Task: estimate the DFT-HSE06 result for In on Ga's site next to Li on Ga's site in wurtzite GaN in P63mc (charge -1, spin 1/2, about Cs symmetry, nucleus: Ga with 4 N at 1.88 to 1.97 Å, 3.85 Å from the atom with the most spin, mean of 2 alike) (remark: the isotropic part lacks core polarization).
Answer: A_iso(⁶⁹Ga) -8.70 MHz and axial hyperfine coupling constant b of ⁶⁹Ga (with A∥ = a + 2b) 0.32 MHz